Compound & Method & Remark & ΔE‡ for passage through the sheet, relative to the landing site [eV] \\
\hline
single Mo atom on freestanding 1H-phase MoS2 monolayer with two S vacancies on opposite faces at nearest sites & rev-vdW-DF2 on r²SCAN+rVV10 geometries & not checked against measurements; assumes that the spin changes freely & 2.47 \\